Simulation summary

* Cu in Fm3̄m: CHGNet 0.3.0 (machine-learned potential) incompressibility 171 GPa [measured: bulk modulus 142 GPa (isothermal)]
* CaHfRu₄Ge₄ in C2/m, +3.6% [001]/[010] shear strain: MS2 density of states within about 0.2 eV of the Fermi energy 0.500 states/eV per atom
* GeSiO₄ in P2: DFT-r2SCAN mass per unit volume 3.489 g cm⁻³, average distance from each atom to its closest neighbor 1.651 Å, a-axis length 5.529 Å, lattice parameter b 4.951 Å, c 8.592 Å, β angle of the conventional unit cell 90.07 °
* MgSnAs₂ in R3m, uniaxial strain ∥ [0001]: +3%, transverse dimensions constant: DFT-PBEsol (remark: doubtful) density of states within about 0.2 eV of the Fermi energy 0.086 states/eV per atom
* HfSnO4 in R-3m: DFT-PBEsol me* 0.35 m0
* Co2OS in P-6m2, at 2.5 GPa: BLYP (remark: without LO-TO splitting) ω_max(Γ) 382 cm^-1
* InV₄AlO₈ in C2/m: PBE+U atomic volume 11.4 Å^3/atom
* GaSe in P6₃/mmc: DFT (LDA) density of states within about 0.2 eV of the Fermi energy 0.277 states/eV per atom